Compound; Symmetry; Functional; Remark; Energy of formation [eV/atom]
titanium cobalt nickel silicide (Ti₃Co₂Ni₂Si₅); Pmm2; r2SCAN; doubtful: it includes the strain energy of another functional's geometry; -0.55
ZnSc2O4; Fd-3m; PBE; doubtful: it includes the strain energy of another functional's geometry; -2.89
B₆N₅As; R32; rVV10; -; -0.69
RbInZr2O6; I-42m; revPBE; -; -2.46